First-principles data

DFT-PBEsol gives BiK$_{2}$Mg$_{2}$Sb (P4mm) a heat of formation of -0.54 eV/atom.